{"compound": "aqueous SiH2(SiH3)-H + H2O reaction (Si-H cleavage, Si cluster model)", "system": "adduct-free direct route in pure H₂O, 3 explicit waters in addition to the reactants", "method": "ωB97M-V/SMD//B3LYP-D4", "remark": "this method missed its lab check", "electronic energy of the reactant complex relative to the isolated reactants [kJ mol⁻¹]": -14.5, "electronic energy of the transition state relative to the separated reactants (Si-O forms, Si-H breaks and 4 H transfers) [kJ/mol]": 89.9, "electronic energy ΔE of the product complex referenced to the free reactants [kJ mol⁻¹]": -51.8}
{"compound": "aqueous Si(SiH3)2F-H + H2O reaction (Si-H cleavage, Si cluster model)", "system": "3 additional explicit water molecules, pure water, associative mechanism", "method": "ωB97M-V/SMD//B3LYP-D4", "remark": "this method missed its lab check", "electronic energy of the reactant complex relative to the isolated reactants [kJ mol⁻¹]": -29.8, "electronic energy of TS1 (Si–O bond formation and 2 H transfers) relative to the separated reactants [kJ mol⁻¹]": 18.2, "E_elec rel. to isolated reactants (INT, adduct) [kJ mol⁻¹]": 19.1, "ΔEel(TS2, Si–H cleavage + H transfer) vs. separated reactants [kJ mol⁻¹]": 39.6, "electronic energy ΔE of the product complex referenced to the free reactants [kJ mol⁻¹]": -78.8}
{"compound": "aqueous cleavage of the Hf-O bond of Hf(OH)3-OY(OH)2(H2O) (a cluster model of doped or mixed HfO2) by HF2⁻", "system": "3 additional explicit water molecules, 1 M etchant, pathway in which the metal first binds the incoming group", "method": "ωB97M-V/SMD//B3LYP-D4", "remark": "this method missed its lab check; includes the metal's uptake of water; the metal may hold too few waters; forms with a further bridge, which can be much lower, were left out", "electronic energy of the reactant complex relative to the isolated reactants [kJ mol⁻¹]": -192.6, "ΔE_elec of TS1 (Hf-F formation) vs. separated reactants [kJ mol⁻¹]": -174.3, "electronic energy change from the separated reactants to the first intermediate (metal bearing a new group other than water, bond still intact) [kJ mol⁻¹]": -240.6, "TS2 electronic energy (H transfer, vs. free reactants) [kJ mol⁻¹]": -192.1, "electronic energy, with respect to the isolated reactants, of the second intermediate with the bond unbroken and a new group other than H2O bound to the metal centre [kJ mol⁻¹]": -205.7, "electronic energy ΔE of the product complex referenced to the free reactants [kJ mol⁻¹]": -229.7}
{"compound": "the aqueous cleavage of the Si-O bond of Si(OSiH3)(OH)F-OSiH3 (a cluster model of SiO2) by HF with H3O⁺", "system": "3 further explicit waters, etchant at 1 mol/L, its parts already together, associative path", "method": "ωB97M-V/SMD//B3LYP-D4", "remark": "this method missed its lab check", "electronic energy of the reactant complex relative to the isolated reactants [kJ mol⁻¹]": -41.4, "electronic energy change from the isolated reactants to the first TS (silicon–fluorine bond formation and hydrogen transfer) [kJ mol⁻¹]": -24.6, "ΔE_elec of the first intermediate (adduct) vs. separated reactants [kJ mol⁻¹]": -43.4, "TS2 electronic energy (H transfer, vs. free reactants) [kJ mol⁻¹]": -26.9, "electronic energy of the addition intermediate Int2 relative to the separated-reactant asymptote [kJ mol⁻¹]": -42.9, "electronic energy of the third saddle point (Si-O breaking) relative to the separated-reactant limit [kJ mol⁻¹]": -37.6}
{"compound": "the aqueous cleavage of the Si-Si bond of Si(SiH3)F2-SiH3 (a cluster model of silicon) by OH⁻ with N(CH3)4⁺", "system": "3 further explicit waters, etchant at 1 mol/L, its parts already together, associative path", "method": "ωB97M-V/SMD//B3LYP-D4", "remark": "this method missed its lab check", "electronic energy of the reactant complex relative to the isolated reactants [kJ mol⁻¹]": -34.7, "electronic energy of TS1 (Si–O bond formation and 2 H transfers) relative to the separated reactants [kJ mol⁻¹]": -30.9, "E_elec rel. to isolated reactants (INT, adduct) [kJ mol⁻¹]": -134.9, "electronic energy of the second transition state relative to the separated reactants (Si-Si breaks and H transfer) [kJ/mol]": -80.9, "electronic energy ΔE of the product complex referenced to the free reactants [kJ mol⁻¹]": -246.5}
{"compound": "OH⁻ attack on a Si(OSiH3)(OH)F-OSiH3 cluster representing SiO2 with Si–O bond rupture in aqueous medium", "system": "3 extra explicit H2O, [etchant] = 1 M, associative pathway", "method": "ωB97M-V/SMD//B3LYP-D4", "remark": "this method missed its lab check", "electronic energy of the reactant complex relative to the isolated reactants [kJ mol⁻¹]": -99.2, "ΔE_elec of TS1 (Si-O formation) vs. separated reactants [kJ mol⁻¹]": -48.8, "E_elec rel. to isolated reactants (INT, adduct) [kJ mol⁻¹]": -115.2, "electronic energy change from the isolated reactants to transition state 2 (Si-O bond dissociation) [kJ mol⁻¹]": -73.6, "electronic energy ΔE of the product complex referenced to the free reactants [kJ mol⁻¹]": -97.6}
{"compound": "cleavage of the Si–C bond in Si(OH)3-CH3, a molecular model of low-k organosilicate glass, by the HF2⁻ ion in water", "system": "3 extra explicit H2O, [etchant] = 1 M, associative pathway", "method": "ωB97M-V/SMD//B3LYP-D4", "remark": "this method missed its lab check", "electronic energy of the reactant complex relative to the isolated reactants [kJ mol⁻¹]": -55.9, "ΔE_elec of TS1 (Si-F formation) vs. separated reactants [kJ mol⁻¹]": 4.6, "E_elec rel. to isolated reactants (INT, adduct) [kJ mol⁻¹]": -30.6, "E_elec(TS2, Si–C breaking and H transfer) − E_elec(separated reactants) [kJ mol⁻¹]": 96.6, "electronic energy ΔE of the product complex referenced to the free reactants [kJ mol⁻¹]": -150.0}
{"compound": "HCl-induced splitting of Ge(OH)F2-OGe(OH)3 (GeO2 model cluster) at its Ge–O bond under aqueous conditions", "system": "associative mechanism, 3 additional explicit waters, preformed etchant complex at 1 mol/L", "method": "ωB97M-V/SMD//B3LYP-D4", "remark": "this method missed its lab check", "electronic energy of the reactant complex relative to the isolated reactants [kJ mol⁻¹]": -61.3, "ΔE_elec of TS1 (Ge-Cl formation) vs. separated reactants [kJ mol⁻¹]": -52.5, "ΔE_elec of the first intermediate (adduct) vs. separated reactants [kJ mol⁻¹]": -89.1, "electronic energy of the second transition state relative to the separated reactants (Ge-O forms and H transfer) [kJ/mol]": -56.7, "electronic energy of the addition intermediate Int2 relative to the separated-reactant asymptote [kJ mol⁻¹]": -87.1, "electronic energy of TS3 (2 H transfers) relative to the separated reactants [kJ mol⁻¹]": -59.0}
{"compound": "H3PO4 attack on Ge(OH)3-F with Ge–F cleavage in water", "system": "3 extra explicit H2O, [etchant] = 1 M, associative pathway", "method": "ωB97M-V/SMD//B3LYP-D4", "remark": "this method missed its lab check", "electronic energy of the reactant complex relative to the isolated reactants [kJ mol⁻¹]": -55.3, "electronic energy of TS1 (Ge–O bond formation and 2 H transfers) relative to the separated reactants [kJ mol⁻¹]": -33.9, "E_elec rel. to isolated reactants (INT, adduct) [kJ mol⁻¹]": -69.8, "E_elec(TS2, Ge–F breaking and H transfer) − E_elec(separated reactants) [kJ mol⁻¹]": -26.9, "electronic energy ΔE of the product complex referenced to the free reactants [kJ mol⁻¹]": -41.5}
{"compound": "Si(OH)3–CH3 + F⁻(aq) (Si–C cleavage, low-k OSG cluster model)", "system": "3 extra explicit H2O, [etchant] = 1 M, associative pathway", "method": "ωB97M-V/SMD//B3LYP-D4", "remark": "this method missed its lab check", "electronic energy of the reactant complex relative to the isolated reactants [kJ mol⁻¹]": -61.3, "ΔE_elec of TS1 (Si-F formation) vs. separated reactants [kJ mol⁻¹]": -16.8, "E_elec rel. to isolated reactants (INT, adduct) [kJ mol⁻¹]": -29.5, "E_elec(TS2, Si–C breaking and H transfer) − E_elec(separated reactants) [kJ mol⁻¹]": 99.6, "electronic energy ΔE of the product complex referenced to the free reactants [kJ mol⁻¹]": -121.2}
{"compound": "Si-Si oxidation by HO2⁻(aq) at Si(OH)2-Si (edge of H-passivated Si10 cage, Si(100) cluster model)", "system": "3 more waters included explicitly, 1 mol dm⁻³ etchant, oxidation proceeds stepwise", "method": "ωB97M-V/SMD//B3LYP-D4", "remark": "this method missed its lab check", "electronic energy of the reactant complex relative to the isolated reactants [kJ mol⁻¹]": -87.9, "ΔE_elec of TS1 (Si-O formation) vs. separated reactants [kJ mol⁻¹]": -52.7, "E_elec rel. to isolated reactants (INT, adduct) [kJ mol⁻¹]": -82.3, "electronic energy of the second transition state relative to the separated reactants (Si-O forms, Si-Si breaks, O-O breaks and H transfer) [kJ/mol]": -62.4, "electronic energy ΔE of the product complex referenced to the free reactants [kJ mol⁻¹]": -595.8}
{"compound": "aqueous cleavage of the Si-O bond of Si(OH)3-OAl(OH)3⁻ (a cluster model of a silicate of Al) by HF with H3O⁺", "system": "associative mechanism, 3 additional explicit waters, preformed etchant complex at 1 mol/L", "method": "ωB97M-V/SMD//B3LYP-D4", "remark": "this method missed its lab check; includes the metal's uptake of water; the metal may hold too few waters; forms with a further bridge, which can be much lower, were left out", "electronic energy of the reactant complex relative to the isolated reactants [kJ mol⁻¹]": -118.1, "ΔE_elec of TS1 (Si-F formation) vs. separated reactants [kJ mol⁻¹]": -82.7, "ΔE_elec of the first intermediate (adduct) vs. separated reactants [kJ mol⁻¹]": -89.3, "TS2 electronic energy (2 × H transfer, vs. free reactants) [kJ mol⁻¹]": -85.0, "electronic energy of the addition intermediate Int2 relative to the separated-reactant asymptote [kJ mol⁻¹]": -116.1, "E_elec(TS3, H transfer) − ΣE_elec(isolated reactants) [kJ mol⁻¹]": -67.1}
{"compound": "the aqueous cleavage of the Al-N bond of Al(OH)2(H2O)-NHAl(OH)2(H2O) (a cluster model of AlN) by NH3", "system": "3 further explicit waters, etchant at 1 mol/L, a path on which the metal first binds the new group", "method": "ωB97M-V/SMD//B3LYP-D4", "remark": "this method missed its lab check; includes the metal's uptake of water; the metal may hold too few waters; forms with a further bridge, which can be much lower, were left out", "electronic energy of the reactant complex relative to the isolated reactants [kJ mol⁻¹]": -105.1, "ΔE_elec of TS1 (Al-N formation) vs. separated reactants [kJ mol⁻¹]": -53.8, "relative electronic energy of the intermediate with the bond uncleaved and a new ligand other than water at the metal center (separated reactants = 0) [kJ mol⁻¹]": -96.9, "electronic energy change from the isolated reactants to transition state 2 (Al-N bond dissociation) [kJ mol⁻¹]": -34.4, "electronic energy ΔE of the product complex referenced to the free reactants [kJ mol⁻¹]": -111.6}
{"compound": "aqueous Si–O bond cleavage by H2O, assisted by H3PO4, in the low-k organosilicate model cluster Si(OSiH3)2(CH3)-OSiH3", "system": "3 extra explicit H2O, [etchant] = 1 M, associative pathway", "method": "ωB97M-V/SMD//B3LYP-D4", "remark": "this method missed its lab check", "electronic energy of the reactant complex relative to the isolated reactants [kJ mol⁻¹]": -39.1, "electronic energy of TS1 (Si–O bond formation and 2 H transfers) relative to the separated reactants [kJ mol⁻¹]": 38.2, "E_elec rel. to isolated reactants (INT, adduct) [kJ mol⁻¹]": 34.6, "electronic energy of transition state 2, where the silicon–oxygen bond breaks and 2 hydrogen transfers occur, relative to infinitely separated reactants [kJ mol⁻¹]": 36.4, "electronic energy ΔE of the product complex referenced to the free reactants [kJ mol⁻¹]": -29.1}
{"compound": "hydrolysis of the Ge–Ge bond in the SiGe cluster model Ge(GeH3)(SiH3)(OH)-GeH3 in aqueous solution", "system": "adduct-free direct route in pure H₂O, 3 explicit waters in addition to the reactants", "method": "ωB97M-V/SMD//B3LYP-D4", "remark": "this method missed its lab check", "electronic energy of the reactant complex relative to the isolated reactants [kJ mol⁻¹]": -35.2, "electronic energy of the transition state relative to the separated reactants (Ge-O forms, Ge-Ge breaks and H transfer) [kJ/mol]": 100.5, "electronic energy ΔE of the product complex referenced to the free reactants [kJ mol⁻¹]": -21.6}
{"compound": "Si–Si bond cleavage in the SiGe cluster model SiH(GeH3)2-SiH3 by F⁻ in aqueous solution", "system": "3 extra explicit H2O, [etchant] = 1 M, associative pathway", "method": "ωB97M-V/SMD//B3LYP-D4", "remark": "this method missed its lab check", "electronic energy of the reactant complex relative to the isolated reactants [kJ mol⁻¹]": -24.9, "ΔE_elec of the first intermediate (adduct) vs. separated reactants [kJ mol⁻¹]": -14.3, "electronic energy of IM2 (bond cleaved, new group attached to the centre) with respect to the isolated reactants [kJ mol⁻¹]": 40.3, "electronic energy of the third transition state relative to the separated reactants (Si-O forms and H transfer) [kJ/mol]": 56.4, "electronic energy ΔE of the product complex referenced to the free reactants [kJ mol⁻¹]": -84.0}
{"compound": "aqueous cleavage of the Si-N bond of SiCl(OH)2-NHSiH3 (a cluster model of nitride with leftover Cl) by H3PO4", "system": "3 extra explicit H2O, [etchant] = 1 M, associative pathway", "method": "ωB97M-V/SMD//B3LYP-D4", "remark": "this method missed its lab check", "electronic energy of the reactant complex relative to the isolated reactants [kJ mol⁻¹]": -47.7, "ΔE_elec of TS1 (Si-O formation) vs. separated reactants [kJ mol⁻¹]": -35.2, "ΔE_elec of the first intermediate (adduct) vs. separated reactants [kJ mol⁻¹]": -58.7, "TS2 electronic energy (2 × H transfer, vs. free reactants) [kJ mol⁻¹]": -43.6, "electronic energy of the addition intermediate Int2 relative to the separated-reactant asymptote [kJ mol⁻¹]": -79.3, "electronic energy of the third saddle point (Si-N breaking) relative to the separated-reactant limit [kJ mol⁻¹]": -49.5}
{"compound": "aqueous cleavage of the Si-O bond of Si(OH)3-OSO2OH (a cluster model of SiO2 in sulfuric acid) by H3PO4", "system": "3 extra explicit H2O, [etchant] = 1 M, associative pathway", "method": "ωB97M-V/SMD//B3LYP-D4", "remark": "this method missed its lab check", "electronic energy of the reactant complex relative to the isolated reactants [kJ mol⁻¹]": -97.8, "ΔE_elec of TS1 (Si-O formation) vs. separated reactants [kJ mol⁻¹]": -62.9, "E_elec rel. to isolated reactants (INT, adduct) [kJ mol⁻¹]": -62.4, "E_elec(TS2, Si–O breaking and H transfer) − E_elec(separated reactants) [kJ mol⁻¹]": -60.9, "electronic energy ΔE of the product complex referenced to the free reactants [kJ mol⁻¹]": -104.4}
{"compound": "Zr–O bond cleavage by F⁻ in the zirconium silicate cluster model Zr(OH)3-OSi(OH)3 in aqueous solution", "system": "3 additional explicit water molecules, 1 M etchant, pathway in which the metal first binds the incoming group", "method": "ωB97M-V/SMD//B3LYP-D4", "remark": "this method missed its lab check; includes the metal's uptake of water; the metal may hold too few waters; forms with a further bridge, which can be much lower, were left out", "electronic energy of the reactant complex relative to the isolated reactants [kJ mol⁻¹]": -134.7, "ΔE_elec of TS1 (Zr-F formation) vs. separated reactants [kJ mol⁻¹]": -94.8, "electronic energy change from the separated reactants to the first intermediate (metal bearing a new group other than water, bond still intact) [kJ mol⁻¹]": -156.5, "TS2 electronic energy (2 × H transfer, vs. free reactants) [kJ mol⁻¹]": -99.3, "electronic energy, with respect to the isolated reactants, of the second intermediate with the bond unbroken and a new group other than H2O bound to the metal centre [kJ mol⁻¹]": -122.6, "electronic energy of the third saddle point (Zr-O breaking) relative to the separated-reactant limit [kJ mol⁻¹]": -104.2}
{"compound": "Ge(GeH3)3-H + HO2⁻ reaction (aqueous Ge–H oxidation, Ge cluster model)", "system": "oxidation by a one-step mechanism, 1 mol dm⁻³ etchant, 3 explicit water molecules added", "method": "ωB97M-V/SMD//B3LYP-D4", "remark": "this method missed its lab check", "electronic energy of the reactant complex relative to the isolated reactants [kJ mol⁻¹]": -29.4, "electronic energy ΔE of the product complex referenced to the free reactants [kJ mol⁻¹]": -390.8}
{"compound": "OH⁻ attack on a Si(NH2)3-NHBH2 cluster representing SiBN with Si–N bond rupture in aqueous medium", "system": "3 extra explicit H2O, [etchant] = 1 M, associative pathway", "method": "ωB97M-V/SMD//B3LYP-D4", "remark": "this method missed its lab check", "electronic energy of the reactant complex relative to the isolated reactants [kJ mol⁻¹]": -38.1, "electronic energy change from the isolated reactants to the first TS (silicon–oxygen bond formation and hydrogen transfer) [kJ mol⁻¹]": -7.9, "E_elec rel. to isolated reactants (INT, adduct) [kJ mol⁻¹]": -53.0, "E_elec(TS2, Si–N breaking and H transfer) − E_elec(separated reactants) [kJ mol⁻¹]": -11.5, "electronic energy ΔE of the product complex referenced to the free reactants [kJ mol⁻¹]": -100.2}
{"compound": "aqueous cleavage of the Zn-O bond of Zn(OH)(H2O)2-OZn(OH)(H2O)2 (a cluster model of an oxide of In, Ga, Zn or Sn, such as IGZO or ITO) by acid hydrolysis with H3O⁺", "system": "explicit solvation by 3 extra waters, 1 molar etchant, hydrolytic mechanism", "method": "ωB97M-V/SMD//B3LYP-D4", "remark": "this method missed its lab check; a structure keeps a stray imaginary mode; includes the metal's uptake of water; the metal may hold too few waters; forms with a further bridge, which can be much lower, were left out", "electronic energy of the reactant complex relative to the isolated reactants [kJ mol⁻¹]": -131.3}
{"compound": "Si–N bond cleavage by F⁻ in the silicon nitride cluster model Si(NH2)3-NHSi(OH)3 in aqueous solution", "system": "3 extra explicit H2O, [etchant] = 1 M, associative pathway", "method": "ωB97M-V/SMD//B3LYP-D4", "remark": "this method missed its lab check", "electronic energy of the reactant complex relative to the isolated reactants [kJ mol⁻¹]": -61.4, "ΔE_elec of TS1 (Si-F formation) vs. separated reactants [kJ mol⁻¹]": -26.7, "ΔE_elec of the first intermediate (adduct) vs. separated reactants [kJ mol⁻¹]": -42.6, "TS2 electronic energy (H transfer, vs. free reactants) [kJ mol⁻¹]": -41.2, "electronic energy of the addition intermediate Int2 relative to the separated-reactant asymptote [kJ mol⁻¹]": -76.5, "E_elec(TS3, H transfer) − ΣE_elec(isolated reactants) [kJ mol⁻¹]": -36.9}
{"compound": "the aqueous cleavage of the Si-N bond of Si(NH2)2F-NHSiH3 (a cluster model of silicon nitride) by HF", "system": "3 further explicit waters, etchant at 1 mol/L, associative path", "method": "ωB97M-V/SMD//B3LYP-D4", "remark": "this method missed its lab check", "electronic energy of the reactant complex relative to the isolated reactants [kJ mol⁻¹]": -46.5, "ΔE_elec of TS1 (Si-F formation) vs. separated reactants [kJ mol⁻¹]": -36.8, "ΔE_elec of the first intermediate (adduct) vs. separated reactants [kJ mol⁻¹]": -120.5, "Eel(TS2, Si–O forming) − Eel(separated reactants) [kJ mol⁻¹]": -66.7, "electronic energy of the addition intermediate Int2 relative to the separated-reactant asymptote [kJ mol⁻¹]": -72.6, "electronic energy of TS3 (3 H transfers) relative to the separated reactants [kJ mol⁻¹]": -61.6}
{"compound": "the aqueous cleavage of the In-Sb bond of In(OH)2(H2O)-SbH2 (a cluster model of InSb) by HBr", "system": "3 further explicit waters, etchant at 1 mol/L, its parts already together, direct path with no adduct", "method": "ωB97M-V/SMD//B3LYP-D4", "remark": "this method missed its lab check; includes the metal's uptake of water; the metal may hold too few waters", "electronic energy of the reactant complex relative to the isolated reactants [kJ mol⁻¹]": -128.3, "electronic energy of the first transition state relative to the separated reactants (H transfer) [kJ/mol]": 25.7, "electronic energy of the intermediate relative to the separated reactants (with the bond whole and no new group other than water on the metal) [kJ/mol]": -29.3, "electronic energy of the second transition state relative to the separated reactants (In-Br forms and In-Sb breaks) [kJ/mol]": -8.7, "electronic energy ΔE of the product complex referenced to the free reactants [kJ mol⁻¹]": -52.1}
{"compound": "reaction in which peracetic acid oxidizes the Si–Ge bond of the SiGe model cluster SiH2(OH)–Ge(GeH3)3 in water", "system": "3 more waters included explicitly, 1 mol dm⁻³ etchant, oxidation proceeds stepwise", "method": "ωB97M-V/SMD//B3LYP-D4", "remark": "this method missed its lab check", "electronic energy of the reactant complex relative to the isolated reactants [kJ mol⁻¹]": -48.3, "electronic energy change from the isolated reactants to the first TS (silicon–oxygen bond formation and hydrogen transfer) [kJ mol⁻¹]": -6.1, "ΔE_elec of the first intermediate (adduct) vs. separated reactants [kJ mol⁻¹]": -10.1, "TS2 electronic energy (2 × H transfer, vs. free reactants) [kJ mol⁻¹]": -9.2, "electronic energy of the addition intermediate Int2 relative to the separated-reactant asymptote [kJ mol⁻¹]": -41.1, "electronic energy of the third transition state relative to the separated reactants (Si-O forms, Ge-O forms, Si-Ge breaks and O-O breaks) [kJ/mol]": 5.7}
{"compound": "aqueous cleavage of the Si-O bond of Si(CH3)-O at a corner of the cage Si4O6, whose other corners bear H (a cluster model of a low-k organosilicate) by HF", "system": "3 extra explicit H2O, [etchant] = 1 M, associative pathway", "method": "ωB97M-V/SMD//B3LYP-D4", "remark": "this method missed its lab check", "electronic energy of the reactant complex relative to the isolated reactants [kJ mol⁻¹]": -20.8, "electronic energy change from the isolated reactants to the first TS (silicon–fluorine bond formation and hydrogen transfer) [kJ mol⁻¹]": 3.2, "E_elec rel. to isolated reactants (INT, adduct) [kJ mol⁻¹]": -10.0, "electronic energy of transition state 2, where the silicon–oxygen bond breaks and 2 hydrogen transfers occur, relative to infinitely separated reactants [kJ mol⁻¹]": -2.4, "electronic energy ΔE of the product complex referenced to the free reactants [kJ mol⁻¹]": -96.7}
{"compound": "aqueous cleavage of the Sn-O bond of Sn(OH)3-OGa(OH)2(H2O) (a cluster model of an oxide of In, Ga, Zn or Sn, such as IGZO or ITO) by HF with H3O⁺", "system": "extra explicit H2O: 3, etchant: 1 mol/L, preassociated, pathway: metal binds incoming ligand first", "method": "ωB97M-V/SMD//B3LYP-D4", "remark": "this method missed its lab check; includes the metal's uptake of water; the metal may hold too few waters; forms with a further bridge, which can be much lower, were left out", "electronic energy of the reactant complex relative to the isolated reactants [kJ mol⁻¹]": -170.2, "ΔE_elec of TS1 (Sn-F formation) vs. separated reactants [kJ mol⁻¹]": -148.9, "electronic energy change from the separated reactants to the first intermediate (metal bearing a new group other than water, bond still intact) [kJ mol⁻¹]": -203.8, "TS2 electronic energy (2 × H transfer, vs. free reactants) [kJ mol⁻¹]": -148.2, "electronic energy, with respect to the isolated reactants, of the second intermediate with the bond unbroken and a new group other than H2O bound to the metal centre [kJ mol⁻¹]": -152.7, "electronic energy of the third saddle point (Sn-O breaking) relative to the separated-reactant limit [kJ mol⁻¹]": -145.2}
{"compound": "the aqueous cleavage of the Si-Si bond of Si(OH)-Si under the dimer of a nine-atom cage cut from Si(100) and capped with H (a cluster model of silicon) by HF", "system": "3 further explicit waters, etchant at 1 mol/L, associative path", "method": "ωB97M-V/SMD//B3LYP-D4", "remark": "this method missed its lab check", "electronic energy of the reactant complex relative to the isolated reactants [kJ mol⁻¹]": -33.0, "electronic energy of TS1 (Si–F bond formation and 2 H transfers) relative to the separated reactants [kJ mol⁻¹]": -2.1, "ΔE_elec of the first intermediate (adduct) vs. separated reactants [kJ mol⁻¹]": -9.8, "electronic energy of TS2 (Si–Si bond cleavage) relative to separated reactants [kJ mol⁻¹]": 19.3, "electronic energy of IM2 (bond cleaved, new group attached to the centre) with respect to the isolated reactants [kJ mol⁻¹]": 14.0, "electronic energy of TS3 (2 H transfers) relative to the separated reactants [kJ mol⁻¹]": 24.8}
{"compound": "HF2⁻-mediated Si–O bond scission in aqueous Si(OH)3-OGa(OH)2(H2O) (a molecular model of gallium silicate)", "system": "3 extra explicit H2O, [etchant] = 1 M, associative pathway", "method": "ωB97M-V/SMD//B3LYP-D4", "remark": "this method missed its lab check; includes the metal's uptake of water; the metal may hold too few waters; forms with a further bridge, which can be much lower, were left out", "electronic energy of the reactant complex relative to the isolated reactants [kJ mol⁻¹]": -91.4, "ΔE_elec of TS1 (Si-F formation) vs. separated reactants [kJ mol⁻¹]": -60.5, "ΔE_elec of the first intermediate (adduct) vs. separated reactants [kJ mol⁻¹]": -62.4, "TS2 electronic energy (2 × H transfer, vs. free reactants) [kJ mol⁻¹]": -43.5, "electronic energy of the addition intermediate Int2 relative to the separated-reactant asymptote [kJ mol⁻¹]": -89.0, "electronic energy of the third saddle point (Si-O breaking) relative to the separated-reactant limit [kJ mol⁻¹]": -73.9}
{"compound": "B-O bond-breaking reaction in wet etching of borosilicate glass (modeled as a B(OH)2-OSi(OH)3 cluster) by aqueous HF2⁻", "system": "3 extra explicit H2O, [etchant] = 1 M, associative pathway", "method": "ωB97M-V/SMD//B3LYP-D4", "remark": "this method missed its lab check", "electronic energy of the reactant complex relative to the isolated reactants [kJ mol⁻¹]": -64.3, "electronic energy change from the isolated reactants to the first TS (boron–fluorine bond formation and hydrogen transfer) [kJ mol⁻¹]": -27.3, "ΔE_elec of the first intermediate (adduct) vs. separated reactants [kJ mol⁻¹]": -76.8, "TS2 electronic energy (H transfer, vs. free reactants) [kJ mol⁻¹]": -60.4, "electronic energy of the addition intermediate Int2 relative to the separated-reactant asymptote [kJ mol⁻¹]": -63.8, "electronic energy change from the separated reactants to the third transition state, in which the B–O bond is cleaved and H is transferred [kJ mol⁻¹]": -35.9}
{"compound": "the aqueous cleavage of the Si-Cl bond of Si(OSiH3)3-Cl (a cluster model of SiO2 with leftover Cl) by water", "system": "3 further explicit waters, in pure water, direct path with no adduct", "method": "ωB97M-V/SMD//B3LYP-D4", "remark": "this method missed its lab check", "electronic energy of the reactant complex relative to the isolated reactants [kJ mol⁻¹]": -31.8, "electronic energy of the transition state relative to the separated reactants (Si-O forms, Si-Cl breaks and 2 H transfers) [kJ/mol]": -9.5, "electronic energy ΔE of the product complex referenced to the free reactants [kJ mol⁻¹]": -73.5}